Within DFT (r2SCAN), orthorhombic ordered W₀.₅Mo₀.₅O₃ (space group Imma, No. 74) ((001)-plane biaxial strain: -1.5%) (remark: doubtful) is found to have an E_strain of 8.285 meV/atom.